Calculated properties

Task: estimate the r²SCAN result for Li3AcP2 [No. 164].
Answer: bulk modulus B0 56 GPa

Q: What does DFT-LDA give for RbCdInBr6 [No. 149] (remark: doubtful: it relaxed to a cell whose proportions differ from the given one's by over 8%)?
A: The bulk modulus B0 is 28 GPa.

Task: estimate the r²SCAN result for Ba3Be3As2PH3 [No. 146].
Answer: bulk modulus B0 58 GPa

Q: What does MACE-MPA-0 (machine-learned potential) give for Ta3VPt8Ni4 [I222]?
A: The bulk modulus B0 is 260 GPa.

Task: estimate the EAM (force field) result for Co3Cu4 [No. 146].
Answer: bulk modulus B0 130 GPa

Q: What does PET-OMat-S (machine-learned potential) give for ZrHf2S [No. 63]?
A: The bulk modulus B0 is 119 GPa.

Task: estimate the PET-OMat-S (machine-learned potential) result for Cd2Zn3S2Te3 [No. 160].
Answer: bulk modulus B0 45 GPa

Task: estimate the PET-OMAD-S (machine-learned potential) result for Pb3Sn3Se2Te4 [No. 12].
Answer: bulk modulus B0 42 GPa

Task: estimate the PET-OMat-S (machine-learned potential) result for Zr2Ta2MoC5 [No. 44].
Answer: bulk modulus B0 277 GPa

Task: estimate the GGA-PBEsol result for AuCuIn [No. 139].
Answer: bulk modulus B0 113 GPa

Task: estimate the GGA-PBEsol result for Y2PdGe2 [No. 127].
Answer: bulk modulus B0 101 GPa

Task: estimate the PET-OMat-S (machine-learned potential) result for Ba3Pd2Zn4 [No. 12].
Answer: bulk modulus B0 34 GPa

Q: What does SevenNet-0 (machine-learned potential) give for Pb4CdS3Se2 [No. 160]?
A: The bulk modulus B0 is 51 GPa.

Task: estimate the GGA-PBEsol result for MgZn3Se2Te2 [Cmm2].
Answer: bulk modulus B0 52 GPa

Q: What does EAM (force field) give for Ti3MoAl2 [No. 164]?
A: The bulk modulus B0 is 104 GPa.

Task: estimate the PET-OMAD-S (machine-learned potential) result for Ag3BrI2 [No. 44].
Answer: bulk modulus B0 32 GPa